Simulation summary

r2SCAN+rVV10 predicts that Li single atom on pristine 1T-phase HfSe$_{2}$ monolayer, free-standing (at its final position after adsorption) (remark: this method missed its lab check) has a distance from the sheet's mid-plane of 2.78 Å.
r2SCAN+rVV10 gives pristine monolayer hexagonal BN (h-BN), free-standing, with a single indium atom on it (at its final position after adsorption) (remark: this method missed its lab check) a distance from the sheet's mid-plane of 3.00 Å.
r2SCAN+rVV10 predicts that a single Al atom on freestanding graphene containing a 21.8° tilt grain boundary composed of 5-7 rings (activated state for permeation through the membrane) has a distance from the sheet's mid-plane of 0.02 Å, a Bader charge of Al of 2.43 e, a Hirshfeld moment of Al of 0.00 μB, a net spin moment of 0 μB, a shortest Al-C distance of 1.76 Å and a deformation energy of the sheet of 7.33 eV.
r2SCAN+rVV10 gives one Ca atom on free-standing graphene with a six-atom hole (one ring) whose 6 rim atoms are replaced by N (where it lands) (remark: this method missed its lab check) a distance from the sheet's mid-plane of 0.00 Å.
r2SCAN+rVV10 predicts that a single Y atom on free-standing graphene with an N-doped divacancy (4 rim C atoms replaced by N) (activated state for permeation through the membrane) has a distance from the sheet's mid-plane of 0.05 Å, a Bader charge of Y of 2.17 e, a Hirshfeld moment of Y of 0.00 μB, a net spin moment of 0 μB, a shortest Y-N distance of 2.13 Å and a shortest Y-C distance of 2.62 Å.
r2SCAN+rVV10 gives one Pb atom on free-standing graphene with a divacancy whose 4 rim atoms are each terminated by one H (at its energetically most favourable site) a distance from the sheet's mid-plane of 1.52 Å, a Bader charge of Pb of 0.85 e, a Hirshfeld moment of Pb of 0.00 μB, a net spin moment of 0 μB and a shortest Pb-C distance of 2.60 Å.
r2SCAN+rVV10 gives single W atom on freestanding pristine monolayer WSe$_{2}$ in the 1H phase (activated state for permeation through the membrane) a distance from the sheet's mid-plane of 2.39 Å, a Bader charge of W of 0.68 e, a Hirshfeld moment of W of 1.24 μB, a net spin moment of 2 μB, a shortest W-Se distance of 2.34 Å and a shortest W-W distance of 2.51 Å.
r2SCAN+rVV10 predicts that Re single atom on pristine 1T-phase TiS$_{2}$ monolayer, free-standing (at its energetically most favourable site) has a distance from the sheet's mid-plane of 1.05 Å, a Bader charge of Re of 0.75 e, a Hirshfeld moment of Re of 0.01 μB, a net spin moment of 0.91 μB, a shortest Re-S distance of 2.30 Å and a shortest Re-Ti distance of 2.49 Å.
r2SCAN+rVV10 predicts that one K atom on free-standing graphene with a divacancy whose 4 rim atoms are alternately substituted by N and O (activated state for permeation through the membrane) (remark: the top is a crossing of two electronic states) has a distance from the sheet's mid-plane of 0.00 Å, a Bader charge of K of 0.82 e, a Hirshfeld moment of K of 0.00 μB, a net spin moment of 0 μB, a shortest K-N distance of 2.23 Å and a shortest K-O distance of 2.27 Å.
r2SCAN+rVV10 predicts that Na single atom on pristine 1T-phase ZrS$_{2}$ monolayer, free-standing (activated state for permeation through the membrane) has a distance from the sheet's mid-plane of 0.01 Å, a Bader charge of Na of 0.81 e, a shortest Na-S distance of 2.64 Å, a shortest Na-Zr distance of 2.66 Å and a deformation energy of the sheet of 3.21 eV.
r2SCAN+rVV10 predicts that one Sb atom on free-standing monolayer 1H-WS2 with one W vacancy (at the transition state for passing through) has a distance from the sheet's mid-plane of 1.58 Å, a Bader charge of Sb of 1.03 e, a Hirshfeld moment of Sb of 0.54 μB, a net spin moment of 1 μB, a shortest Sb-S distance of 2.40 Å and a deformation energy of the sheet of 1.85 eV.
r2SCAN+rVV10 predicts that a single Fe atom on free-standing graphene with an O-doped divacancy (4 rim C atoms replaced by O) (at its final position after adsorption) (remark: this method missed its lab check) has a distance from the sheet's mid-plane of 0.63 Å.
r2SCAN+rVV10 predicts that one V atom adsorbed on suspended graphene with an SW(55-77) defect (activated state for permeation through the membrane) has a distance from the sheet's mid-plane of 0.72 Å, a Bader charge of V of 1.44 e, a Hirshfeld moment of V of 1.60 μB, a net spin moment of 1 μB, a shortest V-C distance of 1.89 Å and a deformation energy of the sheet of 7.84 eV.
r2SCAN+rVV10 predicts that one Hf atom on free-standing pristine monolayer 1T-PtSe2 (at the transition state for passing through) has a distance from the sheet's mid-plane of 0.00 Å, a Bader charge of Hf of 1.98 e, a Hirshfeld moment of Hf of 0.00 μB, a net spin moment of 0 μB, a shortest Hf-Pt distance of 2.49 Å and a shortest Hf-Se distance of 2.52 Å.
r2SCAN+rVV10 gives one Al atom on free-standing pristine monolayer 1H-WSe2 (at the transition state for passing through) a distance from the sheet's mid-plane of 0.81 Å, a Bader charge of Al of 2.14 e, a Hirshfeld moment of Al of 0.08 μB, a net spin moment of 1 μB, a shortest Al-Se distance of 2.24 Å and a shortest Al-W distance of 2.46 Å.
r2SCAN+rVV10 predicts that a lone Ti atom on free-standing trigonal-prismatic (1H) monolayer MoS$_{2}$ with two O replacing the stacked S pair of one column (activated state for permeation through the membrane) has a distance from the sheet's mid-plane of 0.62 Å, a Bader charge of Ti of 1.69 e, a Hirshfeld moment of Ti of 0.00 μB, a net spin moment of 0 μB, a shortest Ti-O distance of 1.84 Å and a shortest Ti-Mo distance of 2.48 Å.